Crystal, System, Functional, Remark, Thermochemical threshold energy at 0 K [eV]
gas-phase ion-pair formation e⁻ + Cu(acac)(NCMe) → Cu(NCMe)⁺ + acac⁻ + e⁻, "NCMe: acetonitrile, acac: acetylacetonato", PBE0-D3(BJ)//ωB97X-D3(BJ), not checked against measurements, 6.97
gas-phase ion-pair formation e⁻ + Hdmae → dmae⁺ (rearranged) + H⁻ + e⁻, "parent molecule: 2-dimethylaminoethanol, dmae: 2-dimethylaminoethoxyl radical", ωB97M-V//ωB97X-D3(BJ), not checked against measurements, 8.49
gas-phase dissociative ionization e⁻ + SiPh(OMe) → Si(OMe)⁺ + Ph + 2 e⁻, -, CCSD(T)//ωB97X-D3(BJ), not checked against measurements, 9.93
the gas-phase dissociative ionization e⁻ + EtCpH → EtCp⁺ + H + 2 e⁻, parent molecule: 1-ethylcyclopentadiene, ωB97M-V//ωB97X-D3(BJ), a ground state's spin is unsure, 11.32
gas-phase ion-pair formation e⁻ + ScMe → Sc⁺ + CH3⁻ + e⁻, -, CCSD(T)//ωB97X-D3(BJ), not checked against measurements, 8.86
gas-phase ion-pair formation e⁻ + TaCl4(dmp) → TaCl4⁻ + dmp⁺ (rearranged) + e⁻, dmp: 3-dimethylaminopropyl, B2GP-PLYP-D3(BJ)//ωB97X-D3(BJ), not checked against measurements; a ground state's spin is unsure, 6.62
EI fragmentation Rh(OH)₂ + e⁻ → [OH]⁺ + Rh(OH) + 2e⁻ (gas phase), -, r²SCAN-D4//ωB97X-D3(BJ), not checked against measurements, 16.42
EI fragmentation TeBr(NH₂) + e⁻ → [NH₂]⁺ + TeBr + 2e⁻ (gas phase), -, B2GP-PLYP-D3(BJ)//ωB97X-D3(BJ), not checked against measurements, 13.34
appearance of Br⁺ from gaseous CHBr under electron impact (co-products: CH + 2 e⁻), -, CCSD(T)//ωB97X-D3(BJ), a ground state's spin is unsure; spin-contaminated, 14.94
the gas-phase dissociative electron attachment e⁻ + SnMe(CF3) → Sn(CF3) + CH3⁻, -, CCSD(T)//ωB97X-D3(BJ), not checked against measurements, 2.37
gas-phase ion-pair formation e⁻ + AlCl3(thf) → AlCl2(thf)⁺ + Cl⁻ + e⁻, thf: tetrahydrofuran, PBE0-D3(BJ)//ωB97X-D3(BJ), not checked against measurements, 7.44
reaction NbCl₅(PH₃)(g) + e⁻ → NbCl₄(PH₃)⁻(g) + Cl(g), -, PBE0-D3(BJ)//ωB97X-D3(BJ), not checked against measurements, 0.42
appearance of Br⁺ from gaseous SiFBr₂ under electron impact (co-products: SiFBr + 2 e⁻), -, ωB97M-V//ωB97X-D3(BJ), not checked against measurements, 13.58
the gas-phase ion-pair formation e⁻ + RuBr(CO)4 → RuBr(CO)3⁻ + CO⁺ + e⁻, -, PBE0-D3(BJ)//ωB97X-D3(BJ), not checked against measurements, 12.36
Cl⁻ + NbF⁺ ion-pair channel of gas-phase NbFCl under electron impact, -, PBE0-D3(BJ)//ωB97X-D3(BJ), not checked against measurements, 8.91
gas-phase dissociative ionization e⁻ + BBr3(OMe2) → BBr3 + Me2O⁺ + 2 e⁻, -, B2GP-PLYP-D3(BJ)//ωB97X-D3(BJ), not checked against measurements, 10.39
gas-phase dissociative electron attachment e⁻ + Mo(tBu)F5 → Mo(tBu)F4⁻ + F, -, B2GP-PLYP-D3(BJ)//ωB97X-D3(BJ), not checked against measurements, 0.64
gas-phase dissociative ionization e⁻ + GeHMe → GeMe⁺ + H + 2 e⁻, -, ωB97M-V//ωB97X-D3(BJ), not checked against measurements, 9.78
gas-phase dissociative ionization e⁻ + SiH2(NMe2) → SiH(NMe2) + H⁺ + 2 e⁻, -, B2GP-PLYP-D3(BJ)//ωB97X-D3(BJ), not checked against measurements, 15.71
OH⁻ formation from TiCl(OH)₂ by gas-phase DEA with loss of neutral TiCl(OH), -, ωB97M-V//ωB97X-D3(BJ), not checked against measurements, 3.28
appearance of O⁺ from gaseous OsO₂ under electron impact (co-products: OsO + 2 e⁻), -, B2GP-PLYP-D3(BJ)//ωB97X-D3(BJ), not checked against measurements; a ground state's spin is unsure; lacks the spin-orbit correction, 20.34
gas-phase InBr₃⁺ production via e⁻ + InBr₃(CO) → InBr₃⁺ + CO + 2e⁻, -, ωB97M-V//ωB97X-D3(BJ), not checked against measurements, 10.47
the gas-phase dissociative ionization e⁻ + AlMe(NMe2)2 → Al(NMe2)2⁺ + CH3 + 2 e⁻, -, B2GP-PLYP-D3(BJ)//ωB97X-D3(BJ), not checked against measurements, 9.74
the gas-phase dissociative electron attachment e⁻ + HfH(NMe2) → HfH + NMe2⁻, -, B2GP-PLYP-D3(BJ)//ωB97X-D3(BJ), not checked against measurements; the spin-orbit correction may lower a closed shell slightly too much, 3.76
F⁻ + CF₂ICFI⁺ ion-pair channel of gas-phase CF₂ICF₂I under electron impact, "parent molecule: tetrafluoro-1,2-diiodoethane", r²SCAN-D4//ωB97X-D3(BJ), not checked against measurements, 9.42
gas-phase CoCl⁺ production via e⁻ + CoCl(NH₂) → CoCl⁺ + NH₂ + 2e⁻, -, r²SCAN-D4//ωB97X-D3(BJ), not checked against measurements; an electronic state is unsure, 12.10
gas-phase dissociative ionization e⁻ + Ph → C6H4 (SMILES c1ccccc#1) + H⁺ + 2 e⁻, parent molecule: phenyl radical, r²SCAN-D4//ωB97X-D3(BJ), not checked against measurements, 17.40
Br⁻ + PtBr₂⁺ ion-pair channel of gas-phase PtBr₃ under electron impact, -, CCSD(T)//ωB97X-D3(BJ), not checked against measurements; a ground state's spin is unsure, 8.31
dissociative electron attachment to gas-phase SiCl₂(C₂H₄) yielding Cl⁻ and SiCl(C₂H₄), -, ωB97M-V//ωB97X-D3(BJ), not checked against measurements, 0.96
gas-phase dissociative electron attachment e⁻ + BH2(SiMe3) → BH(SiMe3)⁻ + H, -, CCSD(T)//ωB97X-D3(BJ), not checked against measurements, 3.37
gas-phase ion-pair formation e⁻ + SiCl2(NMe3) → SiCl(NMe3)⁺ + Cl⁻ + e⁻, -, ωB97M-V//ωB97X-D3(BJ), not checked against measurements, 6.65
gas-phase ion-pair formation e⁻ + Te(SiMe3)F → Te(SiMe3)⁺ + F⁻ + e⁻, -, r²SCAN-D4//ωB97X-D3(BJ), not checked against measurements, 8.00